Formula & Symmetry & Functional & Remark & Result \\
\hline
C4 Hf2 Nb1 Si1 & #156 & DFT (LDA) & - & D(E) averaged from about 0.2 eV below to about 0.2 eV above EF 0.412 states/eV per atom \\
C8H6Se2 & #14 & PBEsol+D3(BJ) & doubtful: it includes the strain energy of another functional's geometry & E_f 0.2 eV per atom \\